[optB88-vdW] ordered Cd0.5Zn0.5Te (R3m), -3% biaxial strain in the (0001) plane: lowest optical phonon at the zone centre (negative if imaginary) = 28.61 cm⁻¹
[r²SCAN] Y2Ni8SiGe (Immm), +2% biaxial strain in the (001) plane: longest distance from Ni to its first shell of neighbours = 2.936 Å, strain normal to the (001) plane = -1.515 %
[Stillinger-Weber (force field)] CdZnSeTe (Pmm2): volume = 28.0 Å³ per atom
[DFT-LDA] Mg2CdZnTe4 (Cm) (remark: doubtful: it includes the strain energy of another functional's geometry): energy of formation = -0.59 eV per atom
[PET-OMat-S (machine-learned potential)] TaWMoCo5 (Amm2): energy of formation = -0.03 eV per atom
[AM05] Co2Au2CuSb (P-6m2) (remark: doubtful: it includes the strain energy of another functional's geometry): energy of formation = 0.20 eV per atom
[HSE] KIrSe2 (P-3m1): elastic constant C33 = 89.26 GPa, elastic constant C44 = 28.20 GPa, Poisson's ratio (Hill average) = 0.260, longitudinal speed of sound in a polycrystal = 4.034 km/s, transverse speed of sound in a polycrystal = 2.296 km/s, elastic Debye temperature = 266.9 K
[PBEsol+DMFT] Ta4MoSi3 (Cmmm), at 2 GPa: largest lasting moment of a d shell in the paramagnet = 0.080 μB, largest instantaneous moment of a d shell = 1.669 μB, mass enhancement of the quasiparticles = 1.018
[GGA-PBEsol] CoGaGe (Pnma), -0.75% biaxial strain in the (001) plane: computed band gap = 0.00 eV
[GGA-PBEsol] cubic KNbO3, +1% uniaxial strain along [001] (remark: doubtful: two programs disagree under PBEsol): extinction coefficient at 193 nm = 0.578
[PET-OMat-S+D3(BJ) (machine-learned potential)] CClN (Pmmn), at 1.5 GPa: lowest optical phonon at the zone centre (negative if imaginary) = 79.08 cm⁻¹
[DFT-LDA] Sc6AsN5 (P31m), +1% biaxial strain in the (0001) plane (remark: doubtful: it relaxed to a cell whose proportions differ from the given one's by over 8%): computed smallest direct gap = 1.462 eV
[GGA-PBEsol] Ru2CoPt4Cu (P4/mmm), -1.5% biaxial strain in the (001) plane: lattice constant a = 3.732 Å, lattice constant c = 7.765 Å, density = 16.97 g/cm³, mean distance to the nearest neighbour = 2.639 Å, shortest distance from Co to its first shell of neighbours = 2.639 Å, longest distance from Co to its first shell of neighbours = 2.677 Å
[r²SCAN] BaSrGeAs2 (P2_1), +1.5% biaxial strain in the (001) plane: mean electron mass = 0.54 electron masses
[r²SCAN] Ge2SnSSe2 (C2), C2 order with 56% unlike pairs: energy relative to the Imm2 order = -5.056 meV/atom
[AM05] h-ZrRuP (P-62m): energy of formation = -1.20 eV per atom
[HSE] HfMn2As2 (I4/mmm): elastic constant C33 = 322.4 GPa, elastic constant C44 = 71.54 GPa, Poisson's ratio (Hill average) = 0.325, longitudinal speed of sound in a polycrystal = 5.419 km/s, transverse speed of sound in a polycrystal = 2.761 km/s, elastic Debye temperature = 377.6 K
[TASK] YVS4 (I4_1/a): mean electron mass = 1.55 electron masses
[r²SCAN] NpAsTe (P4/nmm): energy of formation = -1.08 eV per atom
[r²SCAN] C16H24Cl4CuN2 (C2) (remark: doubtful: it includes the strain energy of another functional's geometry): energy of formation = -0.27 eV per atom
[N12] LiCa2AgCl6 (R3), at 2 GPa (remark: doubtful): hole mass (harmonic mean over directions) = 3.503 m_e
[optB88-vdW] NiAg5 (Cmmm) (remark: doubtful: it includes the strain energy of another functional's geometry): energy of formation = 0.14 eV per atom
[GGA-PBEsol] MnFeCo6 (I4/mmm) (remark: doubtful): density = 9.254 g/cm³, mean distance to the nearest neighbour = 2.439 Å
[mBJ] Mg2Ta2O7 (C2/m), -0.5% uniaxial strain along [100]: median energy of the optical transitions = 10.40 eV
[HSE] Zr2WTi2C5 (R3m), R3m order with 25% unlike pairs: density of states within about 0.4 eV of the Fermi level = 0.177 states/eV per atom
[mBJ] C2H7N3O2 (P-1): mean electron mass = 5.39 electron masses
[MACE-MPA-0 (machine-learned potential)] RuPd5 (C2/m), -0.8% uniaxial strain along [100]: volume = 15.0 Å³ per atom
[AM05] TiB (I41/amd): computed band gap = 0.00 eV [experiment: TiB (Pnma): band gap 0 eV (a metal, no gap)]
[GGA-PBEsol] Ti6Ga2N (Fm-3m): energy of formation = -0.75 eV per atom
[r²SCAN] tetragonal SrSnO3 (I4/mcm), -1.2% uniaxial strain along [110]: computed band gap = 2.59 eV [experiment: unstrained SrSnO3 (Pnma): band gap 4.0 eV (approximate value)]
[MACE-MPA-0 (machine-learned potential)] ordered In0.5Ga0.5Bi (Ama2): transverse speed of sound in a polycrystal = 1.321 km/s, elastic Debye temperature = 134.1 K
[GGA-PBEsol] LuCu6N8 (Fm-3m), on the lattice of LuCu6O8: bulk modulus = 130 GPa